Calculated properties

Formula & Space group & Theory & Result \\
\hline
orthorhombic MgRuIn & Amm2, No. 38 & HISS & volume per atom 16.7 Å^3/atom \\
rhombohedral SbScO3 & R3m, No. 160 & DFT-r2SCAN & formation energy per atom -2.62 eV atom⁻¹ \\